Simulation summary

GeO4Si (space group P6_3) by PBEsol (remark: doubtful: the cell and its end members may not have kept one structure) => E_mix (ref. SiO2 and GeO2, both P6322) 13.28 meV/atom
Si3GeO8 (space group P3) by r²SCAN+rVV10 (remark: doubtful: it includes the strain energy of another functional's geometry) => E_mix (ref. SiO2 and GeO2, both P6322) 6.767 meV/atom
Ge3O8Si (space group P3) by r²SCANh (remark: doubtful: it includes the strain energy of another functional's geometry) => E_mix (ref. SiO2 and GeO2, both P6322) 5.407 meV/atom